## amorphous SiO2 with 4.1 OH per nm², reaction O-H* + Ru(tmm)(CO)3 → O-Ru(CO)3(tmm·H)* (Ru(tmm)(CO)3 = tricarbonyl(trimethylenemethane)ruthenium) at a full inhibitor layer of acetic acid (bound by AcOH + OH* → C2H3O2* + H2O; 3.4 per nm²), less one molecule per cell,, 1.45 nm² cell
ωB97M-V//r²SCAN+rVV10 results
remark: not checked against measurements; one patch of a glass that a learned potential made; the slab has a lower form
apparent activation energy relative to the separated reactants: 0.73 eV
activation barrier from the adsorbed state: 1.42 eV
ΔETS, inhibited minus uninhibited surface, each at its best site: 0.60 eV
reaction energy to the adsorbed products, relative to the separated reactants: -0.50 eV